Simulation summary

When the (100) facet of Cr$_{3}$WV$_{2}$ (Cmmm) (t$_{film}$ = 8.3 Å) is calculated with HSE06 hybrid DFT, the density of states within about 0.2 eV of the Fermi level is 0.666 states/eV per atom.